Formula  Symmetry  Functional  Calculated minimum direct energy gap [eV]
CsLuSe2  P-3m1  RS-DDH  3.072